FePt3Cu2 [No. 123] by hybrid DFT (HSE06) -> mean atomic volume 13.8 Å³ per atom
HgGaSe2 [No. 140], at 6 GPa by DFT (r2SCAN) -> lattice constant a 7.482 Å, theoretical density 8.240 g cm⁻³, average distance from each atom to its closest neighbor 2.577 Å, first-shell Hg bond distance (max.) 3.163 Å, ΔV/V0 -12.86 %
Sc3IrCuNiAl3 [P-62m] by SOGGA -> formation energy -0.62 eV per atom
Ti2WAl2 [No. 12], +2.4% biaxial strain in the (001) plane, other dimensions held by hybrid DFT (HSE06) -> mean density of states in a window of roughly ±0.2 eV centred on EF 0.369 states/eV per atom, strain-induced change in total energy 19.61 meV/atom, average in-plane stress (σxx + σyy)/2 (tensile > 0) 7.757 GPa
Y3AlO6 [No. 36], at 9 GPa by DFT (r2SCAN) -> enthalpy relative to the R3 phase -101.8 meV/atom
Zr10CrW [P-1], +1.6% biaxial strain in the (001) plane by DFT (PBEsol) -> calculated E_gap 0.00 eV
ZrHfSnS6 [P3m1] by BEEF-vdW -> calculated E_gap 1.22 eV
TiW2O8 [No. 164] by rev-vdW-DF2 -> mean atomic volume 15.3 Å³ per atom
K2TeCl4Br2 [No. 139] by vdW-DF3-opt1 -> mean atomic volume 29.2 Å³ per atom
MoW2C [No. 63] by PET-OMat-S (machine-learned potential) -> mean atomic volume 13.1 Å³ per atom
CS2 [Pbcn], at 1 GPa by r²SCAN+D3(BJ) (remark: doubtful) -> me* 1.14 m₀
Ti3Pt2NiSi3 [No. 156] by DD-RSH-CAM -> calculated minimum direct energy gap 1.556 eV